First-principles data

Ni6AlSb [P4/mmm] | DFT-r2SCAN | C11: 285 GPa | C12: 157 GPa | C13: 151 GPa | C33: 275 GPa | C44: 119 GPa | C66: 117 GPa
Gd5Lu3O12 [I212121] | DFT-r2SCAN | C44: 70.2 GPa | C55: 70.5 GPa | C66: 71.4 GPa
FeGaNi [P3m1] | DFT-r2SCAN | C11: 311 GPa | C12: 128 GPa | C13: 91.7 GPa | C33: 296 GPa | C44: 65.4 GPa | C14: -41.9 GPa
disilver sulfate (Ag2SO4) [I-42m] | DFT-r2SCAN | C11: 114 GPa | C12: 73.1 GPa | C13: 35.9 GPa | C33: 35.2 GPa | C44: 6.4 GPa | C66: 11.3 GPa
ordered Ba0.5Sr2.5Ga2 [C2/m] | DFT-r2SCAN | C11: 42.1 GPa | C12: 14.2 GPa | C13: 13.4 GPa | C22: 38.5 GPa | C23: 16.6 GPa | C33: 45.6 GPa
O6Pt3Sr [Cmmm] | DFT-r2SCAN | C11: 370 GPa | C12: 190 GPa | C13: 113 GPa | C22: 314 GPa | C23: 136 GPa | C33: 278 GPa
Tl2Mn(H2P2O7)2·2H2O [P-1] | r2SCAN+U | C11: 59.8 GPa | C12: 8.5 GPa | C13: 8.7 GPa | C22: 46.2 GPa | C23: 15.7 GPa | C33: 49.2 GPa
C6F6Na4O12Sn4 [P-1] | DFT-r2SCAN | C11: 79.9 GPa | C12: 19.4 GPa | C13: 13.7 GPa | C22: 39.5 GPa | C23: 11.4 GPa | C33: 32.8 GPa